Computed values

According to r2SCAN on r2SCAN+rVV10 geometries, a surface Ir atom (bonded to 9 Ir, and to Zr of the adsorbate; level with the adsorbate-free surface's top heavy atom; one of 2 alike) beside intact adsorbed Zr(NMe2)4 on pristine iridium (111) substrate (surface coverage 0.98 nm⁻²) has a Bader charge of Ir (ground state) of -0.31 e and a Bader charge of Ir (with the core hole, counting its charge) of -0.43 e.